Computed values

At the r²SCAN+rVV10 level, the reaction Hf(NMe2)4 → C8H23HfN4* + H* (by C-H scission; Hf(NMe2)4 = tetrakis(dimethylamido)hafnium) at a full inhibitor layer of butanoic acid (bound by nPrCOOH → C4H7O2* + ½ H2; 6.1 per nm²), less one molecule per cell, on bare Cu(111) slab (1.48 nm² cell) (remark: not checked against measurements; a product has no bond to the surface, and might desorb; the inhibitors move aside, over an unknown barrier) shows a reaction energy with the products still adsorbed, referenced to the separated reactants of 0.60 eV.

According to transition-state theory on optB88-vdW//r²SCAN+rVV10, tricarbonyl(2,3-dimethylbutadiene)ruthenium adsorbed on NH-functionalized TiN(111) with all sites of the next N plane taken by NH (0.93 nm² cell) (remark: not checked against measurements) has an Arrhenius activation energy for molecular desorption (250 °C) of 0.67 eV, a log10 of the rate coefficient for molecular desorption in s⁻¹ at 150 °C of 10.1, a log10 of the rate coefficient for molecular desorption in s⁻¹ at 250 °C of 11.7 and a log10 of the rate coefficient for molecular desorption in s⁻¹ at 350 °C of 12.7.

According to rev-vdW-DF2//r²SCAN+rVV10, the reaction Hf(NMe2)4 → Hf(NMe2)3* + NMe2* (Hf(NMe2)4 = tetrakis(dimethylamido)hafnium) at a full inhibitor layer of butyltrihydroxysilane (bound by Si(nBu)(OH)3 → SiC4H11O3* + ½ H2; 5.1 per nm²), less one molecule per cell, on bare Ru(0001) slab (1.57 nm² cell) (remark: not checked against measurements; from a constrained structure, not a true saddle; the reference layer relaxed to a lower form) has a ΔE$_{TS}$ (vs. separated reactants) of 3.84 eV, a ΔE‡ (from the adsorbed state) of 4.37 eV and an increase in TS energy caused by the inhibitor, relative to the uninhibited surface, each at its best site of 6.40 eV.

According to transition-state theory on HSE06-D3(BJ)//r²SCAN+rVV10, the reaction O-H* + HfCl4 → O-HfCl3* + HCl at a full inhibitor layer of (dimethylamino)dimethyl(3,3,3-trifluoropropyl)silane (bound by SiMe2(C2H4CF3)(NMe2) + H* → SiC5H10F3* + C2H7N; 2.1 per nm²), less one molecule per cell, on a-SiO$_{2}$ (4.1 OH/nm²) (1.45 nm² cell, gas at 10 Pa) (remark: not checked against measurements; one patch of a glass that a learned potential made; the slab has a lower form; with estimated vibrations) has an Arrhenius activation energy E$_{a}$ with the adsorbed state as initial state, T = 250 °C of 0.61 eV, a log10(k/s⁻¹) from the adsorbed state at 250 °C of 7.2, a common logarithm of the rate coefficient for the reverse process (per second) at 250 °C of 9.7, an E$_{a}$,des of the gaseous product at 250 °C (Arrhenius) of 0.31 eV, a base-10 logarithm of the product desorption rate constant in s⁻¹ at 250 °C of 12.6 and a lg of the reactive collision probability at the surface at 250 °C of -1.0.

According to transition-state theory on rev-vdW-DF2//r²SCAN+rVV10, the reaction [C6H5N]H* + Hf(NEtMe)4 → [C6H5N]Hf(NEtMe)3* + HNEtMe (Hf(NEtMe)4 = tetrakis(ethylmethylamido)hafnium) at a full inhibitor layer of aniline (bound by aniline + OH* → C6H6N* + H2O; 4.2 per nm²), less one molecule per cell, on a-HfO$_{2}$ (6.7 OH/nm²) (1.19 nm² cell, gas at 10 Pa) (remark: not checked against measurements; one patch of a glass that a learned potential made; with estimated vibrations) has a lg of the reactive collision probability at the surface at 250 °C of -11.0.

At the transition-state theory on r²SCAN+rVV10 level, the reaction Ru(tmm)(CO)3 → Ru(tmm)(CO)2* + CO (Ru(tmm)(CO)3 = tricarbonyl(trimethylenemethane)ruthenium) at a full inhibitor layer of butylphosphonic acid (bound by BuPO3H2 + OH* → PC4H10O3* + H2O; 3.4 per nm²), less one molecule per cell, on amorphous MoO$_{3}$ with 4.1 OH/nm² (model of the native oxide on Mo) (1.46 nm² cell, gas at 10 Pa) (remark: not checked against measurements; a structure isn't fully relaxed; from a constrained structure, not a true saddle; one patch of a glass that a learned potential made; the reference layer relaxed to a lower form; with estimated vibrations) shows a log10 of the first-order pre-exponential factor for reaction of the adsorbed species in s⁻¹ at 250 °C of 14.0 and a log10(k/s⁻¹) from the adsorbed state at 250 °C of -8.2.

According to transition-state theory on rev-vdW-DF2//r²SCAN+rVV10, bis(cyclopentadienyl)dimethylhafnium adsorbed on a full inhibitor layer of aniline (bound by aniline → C6H6N* + ½ H2; 2.7 per nm²), less one molecule per cell, on bare W(110) slab (1.48 nm² cell) (remark: not checked against measurements; with estimated vibrations) has an Arrhenius activation energy for molecular desorption (250 °C) of 0.82 eV, a log10 of the rate coefficient for molecular desorption in s⁻¹ at 150 °C of 8.0, a log10 of the rate coefficient for molecular desorption in s⁻¹ at 250 °C of 9.9 and a log10 of the rate coefficient for molecular desorption in s⁻¹ at 350 °C of 11.2.

At the r²SCAN+rVV10 level, the reaction F* + Hf(MeCp)2Me(OMe) → OMe* + Hf(MeCp)2MeF (Hf(MeCp)2Me(OMe) = methoxo(methyl)bis(methylcyclopentadienyl)hafnium) on a-Al$_{2}$O$_{3}$ surface covered with fluorine at 7.2 atoms/nm² (2.22 nm² cell) (remark: one patch of a glass that a learned potential made; the slab has a lower form) shows a q$_{B}$(reacting Al, TS) from Bader charge analysis of 2.60 e, a q$_{B}$(reacting F, TS) from Bader charge analysis of -0.83 e, a q$_{B}$(reacting Hf, TS) from Bader charge analysis of 2.26 e and a q$_{B}$(reacting O, TS) from Bader charge analysis of -1.40 e.